crystal, symmetry, theory, calculated E_g^dir [eV]
CaB2Se4, "Cccm, orthorhombic", HSE, 2.404